compound	space group	method	net magnetic moment [μB/atom]
Co1 Ga1 Mn1	I4mm	r²SCAN	1.7
Rh3 Sn4	C2/m	r²SCAN	0.0